| Crystal | Symmetry | System | Functional | Remark | Result |
|---|---|---|---|---|---|
| BaHfN2 | #129 | Hf(i) defect, in the growth that favours it most | r²SCAN with HSE06 band edges | further charges may be stable | formation energy with Fermi level in mid gap 0.82 eV |
| Mg4MnN4 | #2 | - | r²SCAN + spin-orbit coupling | - | orbital moments (spins along [1 −0.35 0.02], Mn) -0.021 μB; orbital moments (spins along [0.05 1 −0.80], Mn) -0.014 μB |